crystal; symmetry; system; functional; result
Cd3ZnSe4; P-43m, #215; -; DFT-r2SCAN; "band edge's slope at 300 K (conduction edge at a fixed lattice) -0.12 meV/K; band edge's zero point shift (conduction edge at a fixed lattice) -20 meV; band edge's shift at 300 K (conduction edge at a fixed lattice) -49 meV"
Ti3NiAl2N; Fd-3m, #227; -; DFT-r2SCAN; phonon energy below which half of the resistivity at 77 K lies 22 meV
Aurivillius-phase Bi2W2O9; Pbcn, #60; 300 K; DFT-r2SCAN; "frequency below which heat is carried (50%) 85 cm-1; frequency below which heat is carried (90%) 394 cm-1"
AgGeTeO6; C2/c; at 600 K; DFT-r2SCAN; "lattice thermal conductivity 4.6 W/(m K); isotopically pure lattice thermal conductivity 4.7 W/(m K); lattice thermal conductivity in 100 nm grains 3.6 W/(m K); lattice thermal diffusivity 1.5 mm²/s; isochoric heat capacity 3.16 MJ/(m³ K); heat capacity weighted anharmonic linewidth percent of frequency 2.4"
Mg2VO3; Immm, #71; -; r2SCAN+U and HSE06; "electronic permittivity 3.69; ionic permittivity 5.62; refractive index 1.92; birefringence 0.100; reflectance below the gap 0.099; electronic polarisability 6.48 Å³ per formula unit"
CuCo2(PO4)2; P-1, #2; -; DFT-HSE06; "electronic permittivity 3.17; refractive index 1.78; birefringence 0.109; reflectance below the gap 0.079; electronic polarisability 14.5 Å³ per formula unit"
TiW3; P4/mmm, #123; -; DFT-r2SCAN; "rms displacement along one axis at 298 K (Ti) 0.062 Å; rms displacement along one axis at 298 K (W) 0.055 Å"
Mg2SeS; P3m1, #156; -; DFT-r2SCAN; "rms displacement along one axis at 298 K (Mg) 0.117 Å; rms displacement along one axis at 298 K (Se) 0.111 Å; rms displacement along one axis at 298 K (S) 0.107 Å"